r2SCAN run on Ni5AuZn6 (Cmmm, No. 65) finished: atomic volume = 12.2 A^3/atom
r2SCAN run on SrMn2PN2 (P2_1, No. 4) finished: ωp = 1.39 eV, RMS Fermi velocity = 2.68 ×10⁵ m/s, ρλ = 73.9 ×10⁻¹⁶ Ω m², ωp,min = 0.45 eV, plasma frequency along the direction where it is highest = 2.27 eV, resistivity scaling figure of merit ρλ for the best axis = 29.8 ×10⁻¹⁶ Ω m²
r2SCAN run on ordered Mg0.5Zn0.5Cu2 (F-43m, No. 216) finished: 400–700 nm absorption cross section per volume of a sphere in water in the small-particle limit = 21 μm²/μm³, 700–1350 nm absorption cross section per volume of a sphere in water in the small-particle limit = 1.6 μm²/μm³
r2SCAN+U run on Mg2Mn3O8 (R-3m) finished: absolute difference between majority- and minority-spin VBM energies = 0.17 eV, CBM offset between the two spin channels = 0.32 eV
r2SCAN run on Na2LiBe2H7 (P-42_1m, No. 113) finished: bandgap (r2SCAN, SOC not included) = 5.30 eV
r2SCAN run on Fe5IrPt2 (I4/mmm, No. 139) finished: imaginary part of the interband dielectric function at 0.5 eV = 53, imaginary part of the interband dielectric function at 0.75 eV = 34, imaginary part of the interband dielectric function at 1 eV = 31, imaginary part of the interband dielectric function at 1.25 eV = 26, imaginary part of the interband dielectric function at 1.5 eV = 23, imaginary part of the interband dielectric function at 2 eV = 21
r2SCAN run on SrAuO2 (Pmma, No. 51) finished: electronic density of states N(EF) with SO coupling = 0.13 per eV per atom
r2SCAN run on Ca2FePt3Ge4 (P-4m2, No. 115) finished: net spin moment = 0.00 μB/atom
r2SCAN with spin–orbit coupling run on CsRb2TlBr4 (P2/m, No. 10) finished: energy separation of the spin-split valence bands = 0.00 meV, linear spin-splitting coefficient for holes = 0.00 eV Å, conduction-electron spin splitting = 0.00 meV, spin-splitting coefficient α for conduction electrons = 0.00 eV Å
r2SCAN+U run on SrLaCuSbO6 (Pc, No. 7) finished: computed lowest direct bandgap = 2.30 eV, computed SOC-corrected band gap = 2.15 eV
r2SCAN run on Sr2Au3Ga4Si2 (Cmmm) finished: imaginary part of the interband dielectric function at 0.5 eV = 58, imaginary part of the interband dielectric function at 0.75 eV = 35, imaginary part of the interband dielectric function at 1 eV = 28, imaginary part of the interband dielectric function at 1.25 eV = 26, imaginary part of the interband dielectric function at 1.5 eV = 19, imaginary part of the interband dielectric function at 2 eV = 15
r2SCAN+rVV10 run on Tl4USe5 (I4/m, No. 87) finished: computed bandgap energy = 0.76 eV
r2SCAN+U run on YCrSnO6 (Cc, No. 9) finished: mean atomic spin moment of chromium including its induced spin density = 1 μ_B
r2SCAN+rVV10 run on C16H10FNOS (P-1) finished: atomic volume = 10.8 A^3/atom
r2SCAN run on PdPt5Ga2 (Pbam, No. 55) finished: perceptual lightness L* = 84, redness (a*) = -2, yellowness (b*) = 1, chroma C* = 2
r2SCAN run on CsReF6 (R-3) finished: elastic stiffness C11 = 28.8 GPa, elastic stiffness C12 = 9.3 GPa, elastic stiffness C13 = 5.1 GPa, elastic stiffness C33 = 32.2 GPa, elastic stiffness C44 = 2.5 GPa, elastic stiffness C14 = -0.4 GPa
r2SCAN run on Ce6B2C3Br3 (P2/m, No. 10) finished: imaginary part of the interband dielectric function at 0.5 eV = 32, imaginary part of the interband dielectric function at 0.75 eV = 18, imaginary part of the interband dielectric function at 1 eV = 13, imaginary part of the interband dielectric function at 1.25 eV = 12, imaginary part of the interband dielectric function at 1.5 eV = 8.3, imaginary part of the interband dielectric function at 2 eV = 7.5
r2SCAN shifted to the HSE06 gap run on pyrochlore Tl2Pt2O7 finished: refractive index in the long-wavelength limit = 2.75, high-frequency dielectric constant = 7.55, index of refraction at 589 nm = 2.97, optical absorption edge at 1 μm⁻¹ (direct transitions only) = 3.01 eV, computed absorption onset energy minus bandgap = 1.08 eV, optical absorption edge at 10 μm⁻¹ (direct transitions only) = 3.41 eV
HSE06 run on Cs2MgCdBi2 (P-4m2, No. 115) finished: computed lowest direct bandgap = 0.53 eV, computed SOC-corrected band gap = 0.00 eV
r2SCAN run on Mn2Ni4GaAl (P4/mmm, No. 123) finished: closest Mn–Ni contact distance = 2.50 angstrom, closest Ni–Al contact distance = 2.50 angstrom, closest Ni–Ga contact distance = 2.51 angstrom
r2SCAN run on AgInGa4 (C2/m, No. 12) finished: 400–700 nm absorption cross section per volume of a sphere in water in the small-particle limit = 5.3 μm²/μm³, 700–1350 nm absorption cross section per volume of a sphere in water in the small-particle limit = 1.5 μm²/μm³
r2SCAN run on La4Cu5Sb8 (P4mm, No. 99) finished: imaginary part of the interband dielectric function at 3 eV = 15, imaginary part of the interband dielectric function at 5 eV = 8.6
r2SCAN+rVV10 run on WMo2Se2S4 (P-6m2, No. 187) finished: electron DOS effective mass = 2.3 m₀, conduction-band effective DOS at 300 K = 8.9e+19 cm⁻³, energy distance from the lowest conduction band to the next = 0.00 eV, mh* = 0.84 m₀, hole DOS mass mdh = 1.9 m₀, effective DOS Nv (T = 300 K) = 6.6e+19 cm⁻³
r2SCAN run on Ti4NbIr3 (Pmmm, No. 47) finished: average Ti Bader charge = 1.37 e, average Nb Bader charge = -0.24 e, average Ir Bader charge = -1.75 e